the gas-phase dissociative electron attachment e⁻ + AsOI2 → AsI2⁻ + O was studied in CCSD(T)//ωB97X-D3(BJ) (remark: not checked against measurements; a ground state's spin is unsure), where its thermochemical threshold energy at 0 K equals 1.34 eV.

Within r2SCAN-D4//ωB97X-D3(BJ), the gas-phase dissociative ionization e⁻ + MnMe(CO)3 → Mn(CO)3⁺ + CH3 + 2 e⁻ (remark: not checked against measurements; a ground state's spin is unsure) is found to have a thermochemical threshold energy at 0 K of 9.44 eV.